Simulation summary

crystal & case & method & remark & E$_t$ − E$_v$ (+3/+1), 4H-SiC [eV] & E$_t$ − E$_v$ (+1/-1), 4H-SiC [eV] \\
\hline
O on C's site with added H near the interface of nitrided SiO2 on the polar faces of 4H-SiC & 0.9 Å from interface 1 into the 4H-SiC, Si-face (0001) 4H-SiC in contact with nitrided SiO$_2$ & HISS & one site in one model; the same calculation in HSE06 missed its lab check & 0.99 & 3.14 \\